Q: What does r2SCAN+rVV10 give for the band of the umbrella of CH3 bonded to Si (3 modes per cell) at the reacting site before the step O-SiMe3* + BCl3 → O-BCl2* + SiMe3Cl (earlier: SiMe3(NMe2) binds at O-H and loses NMe2 as HNMe2) on OH-terminated α-cristobalite SiO2(101) with 4.9 single Si-OH groups per nm² (1.6 nm² cell) (remark: not checked against measurements)?
A: The IR band intensity per simulation cell (electric field along the surface normal) is 19 km/mol.

Task: estimate the r2SCAN ΔSCF on r2SCAN+rVV10 geometries result for a surface Ti atom (bonded to 5 N, and to Ga of the adsorbate; 0.1 Å below the adsorbate-free surface's top heavy atom) beside the adsorbed product of the step GaEt3 → GaEt2* + Et* on clean TiN(100) (coverage 0.86 per nm²) (remark: its lab check passed, but had no case like this; the product may have lower forms).
Answer: XPS chemical shift of Ti 2p3/2 from the substrate component -0.10 eV, Ti 2p3/2 core-level shift excluding final-state screening, relative to the same line of the substrate -0.25 eV and Ti 2p3/2 final-state shift vs. the substrate line 0.15 eV

Q: What does HSE06 on r2SCAN+rVV10 geometries give for a free-standing (010) film of 6 cation layers cut from polar orthorhombic (Pca21) ZrO2 (polar axis c, with 2 NH3 taken up on each face per 27 Å² cell) (remark: not checked against measurements; the bare film is only metastable)?
A: The adsorption energy per NH3 relative to the bare film (negative if favorable) is -0.981 eV.

Q: What does HSE give for a Ge dangling bond back-bonded to three Ge atoms near the GeO2/Ge(001) interface (0.9 Å into the Ge from interface 1, total charge 0, reaction: Ge-H → bare Ge + H in a nearby bond) (remark: one path at one site in one model; not checked against measurements)?
A: The forward barrier height is 2.04 eV, the backward barrier is 0.75 eV and the energy difference between final and initial states, E_f − E_i is 1.28 eV.

Task: estimate the r2SCAN+rVV10//rev-vdW-DF2 result for the dissociation of adsorbed H2O into adsorbed OH and H on Cl-precovered Rh(211) (5.6 Cl atoms per nm²) (1.07 nm² cell) (remark: not checked against measurements; the slab's lower magnetic state isn't used).
Answer: energy of reaction with all species adsorbed separately 0.43 eV

Task: estimate the LC-ωPBE-D3(BJ)/SMD//B3LYP-D4 result for aqueous Si–N cleavage in a silicon nitride cluster model (ring Si(NH2)2NH(SiH2NH)3, site Si(NH2)2-NH, etchant H3PO4) (3 further explicit waters, etchant at 1 mol/L, associative path) (remark: this method missed its lab check).
Answer: Gibbs energy change ΔG for forming the prereaction complex from the separated reactants at 25 °C -21.0 kJ/mol, free energy of the Si–O bond-forming transition state TS1 relative to the isolated reactants at 25 °C 11.7 kJ/mol, ΔG for forming the first intermediate, an adduct, from the separate reactants at 25 °C -41.4 kJ/mol, G_rel of the 2nd TS (H transfer, 25 °C, reference: reactants at infinite separation) -43.9 kJ/mol, Gibbs energy ΔG of the 2nd intermediate (addition complex) relative to the infinitely separated reactants at 25 °C -50.4 kJ/mol and G(TS3, Si-N breaking) − ΣG(isolated reactants) at 25 °C -25.3 kJ/mol

Task: estimate the binary-encounter-Bethe (BEB) theory on Hartree-Fock orbitals with an ωB97M-V threshold result for gaseous ZrCl(OEt) (name: chloro(ethoxo)zirconium) (remark: not checked against measurements; its ionization threshold is unsure; a ground state's spin is unsure).
Answer: electron collisional ionisation rate coefficient in a Maxwellian plasma with kT_e = 2 eV 1.3e-15 m³/s and electron collisional ionisation rate coefficient in a Maxwellian plasma with kT_e = 3 eV 6.3e-15 m³/s

Task: estimate the GGA-PBEsol result for the band of the bend of SiH bonded to three Si (4 modes per cell) at the reacting site after the step O-H* + O-MoO2Cl* → (O)2MoO2* + HCl (earlier: MoO2Cl2 binds at O-H and loses Cl as HCl) on Si(100)-(2×1), with one OH and one H on each dimer, and every OH on the same side of the row (1.2 nm² cell) (remark: not checked against measurements; the product may have lower forms; rough, from few k-points).
Answer: I_IR per cell (in-plane, x + y) 1100 km/mol